Crystal  Symmetry  System  Theory  Remark  Result
BiCoO(PO4)  P2_1/c  -  r²SCAN+U  -  formation energy of a surface O vacancy 3.78 eV
Zn2InBi5  Cm  -  r²SCAN+rVV10  -  mass per unit volume 9.34 g/cm3; cohesive energy per atom 2.24 eV atom⁻¹; density of states at the Fermi energy 0.38 per eV per atom
Ti4WC5  R-3m  -  r²SCAN+rVV10  -  B0 291 GPa
AlTi2V2N3  P6_3/mmc  -  r2SCAN meta-GGA  -  mass per unit volume 5.14 g/cm3; energy above the lowest-energy combination of other phases 11 meV/atom; cohesive energy per atom 6.01 eV atom⁻¹; density of states at the Fermi energy 0.25 per eV per atom
In3GaO6  Ia-3  interstitial Al  a hydrogen-like model (on r²SCAN's band mass)  a hydrogen-like estimate  donor ionisation energy (EC − ED) 0.02 eV; min(ET − EV, EC − ET) for the deepest defect level 0.21 eV
LaTaN3  P2_1/c  -  a search for hops corrected in HSE06 (with a learned potential, which alone relaxed some or all structures)  here with no correction for the supercell's size  HSE06-calculated migration energy Em of Cu_i along the easiest route 1.193 eV
Zr5Te4(110) surface  I4/m  -  RPBE  -  RPBE E_ads(NH3, molecular) -0.66 eV
Ta2PtSe7(401) surface  C2/m  -  r²SCAN+rVV10  -  workfunction 5.33 eV
wurtz-stannite AgCd2GaS4(110) surface  -  -  HSE06, as a correction to r²SCAN+rVV10  -  ionization energy I from DFT-HSE06 6.51 eV; electron affinity χ calculated with HSE06 4.26 eV
La5B4N9  Pbcm  -  r2SCAN meta-GGA  -  volume 13.2 Å3/atom
TiNb3O6  R-3  -  r2SCAN meta-GGA  -  B0 164 GPa
Sr2PtZn3  Fmmm  -  r2SCAN meta-GGA  -  G-modulus 18 GPa; Young's modulus of elasticity 48 GPa
Mn3Ni7  C2/m  -  r2SCAN meta-GGA  -  B0 180 GPa
Pb3Fe2Te2O12  Cc  -  r²SCAN+U  -  magnetic moment 0.00 μ_B/atom
BaCu10P4  C2/m  -  DFT (PBEsol)  -  G-modulus 43 GPa; Young's modulus of elasticity 116 GPa
BaAu2P4  Fddd  -  r2SCAN meta-GGA  -  calculated VBM–CBM gap 0.46 eV
La9Co2In3  P-3m1  -  r2SCAN meta-GGA  -  heat of formation -0.33 eV atom⁻¹
Ba(SCN)2  C2/c  -  HSEsol  -  magnetic moment 0.00 μ_B/atom
CaZn2As2  P-3m1  -  a search for surface states (r²SCAN)  may differ on a face or cut of like energy  calculated in-gap extent of unoccupied surface states below the bulk CBM 0.00 eV; calculated in-gap extent of occupied surface states above the bulk VBM 0.00 eV; calculated part of the energy gap Eg taken up by surface states 0.00 eV
Zr4C3  C2/m  (101) surface  the study of adsorption in HSE06+D4 (starting from r²SCAN's structures)  -  HSE06+D4 adsorption energy of hydrogen -1.01 eV; HSE06+D4 adsorption energy of nitrogen -3.64 eV; E_ads(H) − E_ads(N) (HSE06+D4) 2.626 eV
Sc2S3 (scandium(III) sulfide)  Fddd  Pd-on-Sc substitution (Pd_Sc)  r²SCAN, against HSE06's band edges  -  donor ionisation energy (EC − ED) 1.09 eV; acceptor level position above Ev 1.41 eV; min(ET − EV, EC − ET) for the deepest defect level 0.90 eV
Sc4Fe4Ge7  I4/mmm  -  r2SCAN meta-GGA  -  mass per unit volume 6.42 g/cm3; energy above the lowest-energy combination of other phases -1 meV/atom; cohesive energy per atom 4.65 eV atom⁻¹; density of states at the Fermi energy 0.59 per eV per atom
Ba2MnRuO6  C2/m  -  HSE06 hybrid DFT  -  volume 13.3 Å3/atom
Cs10NbAsS8Cl4  Imm2  -  HSEsol  -  magnetic moment 0.00 μ_B/atom
Ta11Ga4  P2/m  (10-1) surface  the study of a molecule's splitting in DFT (r²SCAN, on a path from the gas that only a learned potential relaxed)  on the Ta3Ga side of (10−1)  ΔE‡_diss from H2(g) (r²SCAN) 0 eV
CoSi31B16P16  C2  -  r²SCANh  the magnetic order is undecided  magnetic moment 0.02 μ_B/atom
MgGa2GeN4  I-42m  interstitial C atom (C_i)  r2SCAN meta-GGA  -  effective volume of one added carbon atom 14.3 Å³; C-induced change in net cell magnetic moment (one atom added) 0.00 μB
CdZn2S3  Cc  start: r²SCAN  GW (G0W0@r²SCAN)  -  calculated VBM–CBM gap 3.10 eV
Cr23C6-type Fe23B6  -  -  r2SCAN meta-GGA  -  B0 191 GPa
CdV4O10  P-1  -  r²SCAN+U  -  volume 12.4 Å3/atom
TaMoB2  Amm2  -  r2SCAN meta-GGA  -  B0 312 GPa
c-boron nitride  -  -  G0W0@r²SCAN, before the exciton  -  calculated G0W0 band gap without excitonic effects 6.62 eV